Calculated properties

[r2SCAN+SOC] Y2Pd6B (P4/mmm), neutral palladium-site vacancy (VPd) (14-fold site), 36-atom cell: mean density of states in a window of roughly ±0.4 eV centred on EF = 0.273 states/eV per atom
[r2SCAN] Sn8Ge7Si (P3m1), neutral Si-on-Ge antisite (site 6 of 7), 48-atom cell: mean radial shift ⟨Δr⟩ of the defect's first neighbours (negative if inward) = -0.048 Å, largest displacement of a host atom = 0.049 Å
[SevenNet-l3i5 (machine-learned potential)] Sr2SnPbH12 (R-3): E_form = 0.15 eV/atom
[HSE06] Sr5BiAs2 (Fmmm), silicon atom occupying an arsenic lattice site (SiAs), 1 in 8: mean density of states in a window of roughly ±0.4 eV centred on EF = 0.267 states/eV per atom
[r2SCAN+SOC] Zr2ZnN (Cmcm), (001) face, 8.8 Å film: WF = 3.47 eV
[HSEsol] CdInSbS (R3m), (11-20) face, 6.6 Å film: E_vac − E_CBM = 3.82 eV
[HSE06] IrCo4Al5 (Cmmm): mean density of states in a window of roughly ±0.4 eV centred on EF = 0.238 states/eV per atom
[HSE06] In4Al3P5Sb2 (Cm): unit cell dimension a = 18.14 Å, lattice parameter b = 4.169 Å, unit-cell edge length c = 10.23 Å, ∠(a, c) of the conventional cell = 111.8 °
[HSE06] SrAu2AgZn2 (P-3m1), neutral gold interstitial (Au_i), 36-atom cell: mean density of states in a window of roughly ±0.4 eV centred on EF = 0.334 states/eV per atom
[MS-PBEl] Ca4Sc4AlZn15 (R3m) (remark: doubtful: the average over energy may be far from the value at the Fermi level itself, and can even change the other way): mean density of states in a window of roughly ±0.4 eV centred on EF = 0.508 states/eV per atom
[HSE06] Hf2VN3 (P-3m1), (10-10) face, 5.4 Å film (remark: doubtful: it includes the strain energy of another functional's geometry): E_surf = 2.22 J m⁻²
[r2SCAN+rVV10] Pt4SSe3Te4 (Pm), neutral Pt-on-Te antisite (site 3 of 4), 24-atom cell: mean radial shift ⟨Δr⟩ of the defect's first neighbours (negative if inward) = -0.059 Å, largest displacement of a host atom = 0.128 Å